ordered AlP₀.₆As₀.₄ (C2, no. 5)
functional: HSE06 hybrid DFT
calculated band gap: 2.2 eV

CaLa₂SiO₆ (R3̄, no. 148)
functional: DD-r²SCANH
calculated band gap: 7.0 eV

BaYPdNiO₅ (P4mm, no. 99), constrained to the BaYCuNiO₅ lattice
functional: r2SCAN meta-GGA
calculated band gap: 0.0 eV

CsRbWO₄ (I4̄, no. 82)
functional: HSE06 hybrid DFT
calculated band gap: 5.7 eV

Ca2FeO3Br (P4/nmm)
functional: PBEsol+SOC
remark: not the ground state
calculated band gap: 0.0 eV

MgCu₂WN₄ (I4̄2m, no. 121), +3% [100] uniaxial strain
functional: HSE06 hybrid DFT
calculated band gap: 0.0 eV

Ge₅Te₆ (R3̄m, no. 166), (0001) biaxial strain, ε = +1%
functional: r²SCAN+rVV10
calculated band gap: 0.0 eV

NSe (P2₁/c, no. 14)
functional: evGW0@r²SCAN
calculated band gap: 2.2 eV

NbV₂O₆ (P4₂/mnm, no. 136)
functional: HSE06 hybrid DFT
calculated band gap: 0.0 eV

Li₂PdS₂ (Cmc2₁, no. 36)
functional: HSE06 hybrid DFT
calculated band gap: 1.7 eV

C4H4N2O3 (P-1), at 6 GPa
functional: PBEsol+D3(BJ)
calculated band gap: 2.3 eV

CuSiBiS (R3m)
functional: WC
remark: doubtful: the gap is so narrow that the bands may be crossed or inverted
calculated band gap: 0.1 eV

WNi₈ (I4/mmm, no. 139)
functional: HSE06 hybrid DFT
calculated band gap: 0.0 eV

C₈H₈ClNO₆ (P1̄, no. 2)
functional: SCAN+rVV10
calculated band gap: 2.9 eV

NaCaIrH₆ (P4/nmm, no. 129), (001) biaxial strain, ε = +0.8%
functional: mBJ
calculated band gap: 4.1 eV

AgGaS₂ (P3m1, no. 156)
functional: HSE06 hybrid DFT
calculated band gap: 1.8 eV
observed: AgGaS2 (phase not stated): band gap = 2.7 eV (direct)

V₁₁Cu (Immm, no. 71)
functional: HSE06 hybrid DFT
calculated band gap: 0.0 eV

Ni₂BiSbAs₂ (P2₁, no. 4)
functional: HSE06 hybrid DFT
calculated band gap: 0.0 eV

ZnWSe₄ (Cc, no. 9)
functional: HSE06 hybrid DFT
calculated band gap: 0.6 eV

RuAg₂O₂F₄ (C2/m, no. 12)
functional: TPSSh
calculated band gap: 1.6 eV

Au₂HPSe₄ (P1, no. 1)
functional: GW (G0W0 from r²SCAN)
calculated band gap: 2.5 eV

SnWO5 (C2), +3% uniaxial strain along [010], other dimensions held
functional: DFT-LDA
calculated band gap: 2.3 eV

Ce₂HfO₆ (P3̄m1, no. 164), [0001] axis strained by -3%, remaining dimensions unchanged
functional: LAK
calculated band gap: 2.0 eV

EuPtAl₂ (R3m, no. 160)
functional: GGA-PBEsol
calculated band gap: 0.0 eV